Simulation summary

When SOCl2 on an amorphous SiO2 film surface with [OH] = 4.1 nm⁻² (molecular adsorbate, areal density 0.69 nm⁻²) is calculated with ωB97M-V//r2SCAN+rVV10 (remark: the same calculation in r2SCAN+rVV10 missed its lab check; one small patch, and a learned potential made the glass; the surface is metastable, as it has a lower form), the electronic adsorption energy ΔE_ads, exothermic negative is -0.76 eV. We ran rev-vdW-DF2//r2SCAN+rVV10 on adsorption system of HI on hydroxylated Al2O3(0001) (α phase), 15.3 bridging OH nm^-2 (molecular adsorbate, areal density 0.73 nm⁻²) (remark: not checked against measurements; at best metastable, as a reacted form is lower in r2SCAN+rVV10) and found that its electronic adsorption energy ΔE_ads, exothermic negative is -0.41 eV. When CF2 adsorbed on Si(100)-(2×1) with one OH and one H per dimer, all OH on the same side of the row (molecular adsorbate, areal density 0.85 nm⁻²) is calculated with rev-vdW-DF2//r2SCAN+rVV10 (remark: not checked against measurements; at best metastable, as a reacted form is lower in r2SCAN+rVV10), the electronic adsorption energy ΔE_ads, exothermic negative is -0.41 eV. We ran RPA+rSE@PBEsol//r2SCAN+rVV10 on TiCl4 on amorphous HfO2 (6.7 F per nm²) (molecular adsorbate, areal density 0.84 nm⁻²) (remark: not checked against measurements; one small patch, and a learned potential made the glass; the surface is metastable, as it has a lower form; a bond of the surface opens) and found that its electronic adsorption energy ΔE_ads, exothermic negative is -1.46 eV.